DFT results

| crystal | symmetry | case | theory | remark | result |
|---|---|---|---|---|---|
| Cr2Hf3C2N3 | R3m, no. 160 | - | PBEsol | - | electronic density of states near the Fermi level (within about 0.2 eV) 0.467 states/eV per atom; spin polarization P close to the Fermi level 46.47 %; largest local magnetic moment (spin contribution) 1.722 μB |
| Sn2Cr | P6_222, no. 180 | ε_biax = -1.5% in the (0001) plane | optB88-vdW | - | electronic density of states near the Fermi level (within about 0.2 eV) 0.774 states/eV per atom; spin polarization P close to the Fermi level 20.19 %; largest local magnetic moment (spin contribution) 2.542 μB |
| Ta3B2 | P4/mbm | - | LDA | - | electronic density of states near the Fermi level (within about 0.2 eV) 0.270 states/eV per atom |
| Ni6Pd | C2/m, no. 12 | - | SOGGA | - | electronic density of states near the Fermi level (within about 0.2 eV) 1.701 states/eV per atom; spin polarization P close to the Fermi level -79.42 %; largest local magnetic moment (spin contribution) 0.678 μB |
| elemental silicon | Pm-3m, no. 221 | ε_biax = +2.25% in the (001) plane | r2SCAN | - | electronic density of states near the Fermi level (within about 0.2 eV) 0.410 states/eV per atom; average electron speed at the Fermi level 13.41 10⁵ m/s |
| titanium(IV) carbide | P6_3/mmc, no. 194 | at 4 GPa | r2SCAN | - | electronic density of states near the Fermi level (within about 0.2 eV) 0.235 states/eV per atom; average electron speed at the Fermi level 4.464 10⁵ m/s |
| In2PSb | P-4m2 | at 6 GPa | PBEsol | - | electronic density of states near the Fermi level (within about 0.2 eV) 0.367 states/eV per atom; average electron speed at the Fermi level 10.27 10⁵ m/s |
| SnNiLaSi | Cmcm, no. 63 | - | PBEsol | - | electronic density of states near the Fermi level (within about 0.2 eV) 0.404 states/eV per atom |
| SrNiCuZn | R3m | - | r2SCAN | - | electronic density of states near the Fermi level (within about 0.2 eV) 0.449 states/eV per atom; average electron speed at the Fermi level 5.247 10⁵ m/s |
| Sn2GeTe6 | P-3m1 | - | LDA | - | electronic density of states near the Fermi level (within about 0.2 eV) 0.558 states/eV per atom |
| Ni2Ru3Mo | Amm2, no. 38 | -2% [100] uniaxial strain | HSE06 | doubtful: the k-mesh, or the interpolation on it, may be too coarse | electronic density of states near the Fermi level (within about 0.2 eV) 0.717 states/eV per atom |
| Hf4Pt3Co | Pm | - | rMS-RPBEl | - | electronic density of states near the Fermi level (within about 0.2 eV) 0.560 states/eV per atom |